Computed values

r²SCAN run on Ruddlesden-Popper ZrSr₂O₄ finished: compression modulus = 129 GPa
r²SCAN run on In₂Y₆ON [Fm3̄m] finished: compression modulus = 89 GPa
r²SCAN run on ZnCo₄Si₃ [R3] finished: compression modulus = 212 GPa
r²SCAN run on W₂SiP [P4mm] finished: compression modulus = 249 GPa
r²SCAN run on Ga₂Ni₆Nd₃ [Im3̄m] finished: compression modulus = 98 GPa
r²SCAN run on TaAsO₄ [P1̄] finished: compression modulus = 58 GPa
r²SCAN+rVV10 run on ScY₂Te [Amm2] finished: compression modulus = 60 GPa
r²SCAN+rVV10 run on C14H6CaCuN2O8 [P21/c] finished: compression modulus = 27 GPa
r²SCAN run on NbGeSb [P4/nmm] finished: compression modulus = 132 GPa
r²SCAN run on Cu₂TiHf₃ [P4mm] finished: compression modulus = 127 GPa
r²SCAN run on In₃RhMg₁₂ [P4/mmm] finished: compression modulus = 50 GPa
r²SCAN run on MgAgAsO₄ [I4̄] finished: compression modulus = 65 GPa
r²SCAN run on Sn₂GaBa₈ [C2/m] finished: compression modulus = 16 GPa
r²SCAN run on Sn₈FeLa₄ [Pmm2] finished: compression modulus = 56 GPa
r²SCAN run on VTa₃C₂As₂ [P3m1] finished: compression modulus = 224 GPa
r²SCAN run on Ga₇InN₈ [Cm] finished: compression modulus = 187 GPa
r²SCAN run on Ru₅CrV₆ [Immm] finished: compression modulus = 225 GPa
r²SCAN run on LiCsF₂ [C2/c] finished: compression modulus = 32 GPa
r²SCAN run on In₆Ag₃Ba₂ [P6̄2m] finished: compression modulus = 46 GPa
r²SCAN run on YLaTeO₆ [P3̄1c] finished: compression modulus = 124 GPa
r²SCAN run on Ir₃La₄ [I4̄3d] finished: compression modulus = 73 GPa
r²SCAN run on Y3Ga5TiO14 [P321] finished: compression modulus = 156 GPa
r²SCAN run on SnCu₂Se₂S [Cmc2₁] finished: compression modulus = 66 GPa
r²SCAN run on V₂HfBaO₈ [P3̄m1] finished: compression modulus = 71 GPa